Simulation summary

Fe single atom on suspended monolayer h-BN with a single V_N defect (landing site when arriving from above) was studied in r2SCAN+rVV10, where its QTAIM charge of Fe equals -0.10 e, its μ_Fe (Hirshfeld) equals 1.42 μ_B, its total spin moment M_tot equals 1 μ_B and its d_min(Fe–B) equals 1.90 Å.